Calculated properties

La6IrO12 [R-3] | AM05+U+SOC | maximum local spin moment 1.254 Bohr magnetons | maximum absolute m_orb over all atomic sites 0.127 Bohr magnetons
OsHBr2Cl4 [C2/m] | rev-vdW-DF2 | maximum local spin moment 1.835 Bohr magnetons
BaLaFeHfO6 [I-4] | r²SCAN (remark: not the ground state) | maximum local spin moment 4.126 Bohr magnetons | median energy of optical excitations 7.917 eV
MnB2SiO6 [R-3] | MS-PBEl | maximum local spin moment 4.606 Bohr magnetons